DFT results

gas-phase dissociative ionization e⁻ + InCl3(PMe3) → InCl2(PMe3)⁺ + Cl + 2 e⁻ by r2SCAN-D4//ωB97X-D3(BJ) (remark: not checked against measurements) -> thermochemical onset at 0 K 10.36 eV
sulfur impurity at the CSL Σ5 (210)[001] symmetric tilt boundary in fcc iridium, substituting on the most compressed Ir site, one solute atom per 0.83 nm² by r2SCAN (remark: this method missed its lab check) -> solute binding energy relative to a substitutional site in bulk Ir, negative if bound -0.27 eV
dissociative electron attachment to gas-phase NBr2 giving NBr⁻ (a weakly bound complex of fragments) + Br by CCSD(T)//ωB97X-D3(BJ) (remark: not checked against measurements) -> thermochemical onset at 0 K 0.20 eV
the Σ33 (714)[11-2] symmetric tilt grain boundary in bcc Nb by r2SCAN (remark: this method missed its lab check) -> specific grain boundary energy 1.267 J m⁻², excess volume divided by interface area, δV 0.19 Å
interstitial H in non-crystalline Ga-Zn oxide of metal ratio Ga:Zn = 1:1, 162-atom sample no. 8, Fermi level at the conduction band minimum, against ½H2 by r2SCAN (remark: a learned potential made the glass; the activation energy is too high, to judge by measurements) -> sum of the lowest formation energy and the long-range migration barrier, charge +1 0.48 eV
β-Si3N4(0001) termination carrying 6.0 OH + 6.0 NH per nm², F atom (bonded to N of the surface; accepting an H bond from O) of reacted F2 (split into HF (with H from the slab, with no bond to the surface) and F (on N)), coverage 0.67 per nm² by r2SCAN+rVV10 (remark: the surface is metastable, as it has a lower form; other products may be lower) -> adsorbate–substrate bond distance d(F–N) 1.45 Å, H···A hydrogen-bond length (accepted from O) 1.77 Å, vertical distance above the highest heavy atom of the adsorbate-free surface -0.3 Å
N-for-Se substitution in suspended single-layer GeSe with puckered (phosphorene-like) structure by rev-vdW-DF2 -> charge state with the lowest formation energy at midgap E_F -1 e
freestanding (011)-oriented Hf0.5Zr0.5O2 thin film 5 cation layers thick, cut from the ferroelectric orthorhombic Pca2_1 phase, polar axis c, Hf and Zr in alternate planes, bare by HSE06 on r2SCAN+rVV10 geometries (remark: not checked against measurements; it may have no barrier to the lower form; only metastable) -> vacuum level offset ΔE_vac (positive polar face minus negative polar face) -1.54 eV